| Crystal | Space group | Case | Theory | Work function [eV] |
|---|---|---|---|---|
| C6 Mo2 Ti3 W1(100) surface | No. 12 | film thickness 13.7 Å | r2SCAN+SOC | 3.97 |
| Au1 Li2 Sn2(001) surface | No. 141 | film thickness 19.6 Å | PBEsol+D3 | 3.79 |
| Ni2 Si2 Yb1(100) surface | No. 139 | film thickness 7.8 Å | r2SCAN+SOC | 4.20 |
| Ta4Ru5Zn | P4/mmm | (110) surface, 4.5 Å film | DFT (PBEsol) | 4.61 |